[PBEsol on HSE06 geometries] HfZrO4 (Pc, No. 7), complex of a Si dopant on a Hf site and a H interstitial, polar orthorhombic phase, Hf and Zr in alternate (001) planes, charge 0, spin 1/2, about C1 symmetry, nucleus: Zr with 7 O at 2.09 to 2.31 Å, 3.3 Å from the atom with the most spin (remark: this charge is never the stable one): C_Q(⁹¹Zr) = 18.5 MHz, local spin population from Voronoi analysis = 0.007 electrons